formula, case, theory, remark, "Et − Ev (+3/+2), a-Si3N4 [eV]", (+3/+2) charge transition level below the CBM of amorphous Si3N4 [eV], "Et − Ev (+3/+2), a-SiO2 [eV]", (+3/+2) charge transition level below the CBM of amorphous SiO2 [eV]
B_i near the SiO2/Si3N4 interface, "1.1 Å into the amorphous Si3N4 from interface 2, bonded to 1 N + 2 O at charge +3, bonded to 1 N + 1 O + 1 Si at charge -1", HSE06, one site in one model; a metastable level; includes a wider rearrangement of the stack; its rebonding leaves an atom further out short of a bond; the defect moves or rebonds away from this site; this method missed its lab check, 1.82, 2.63, 4.15, 3.32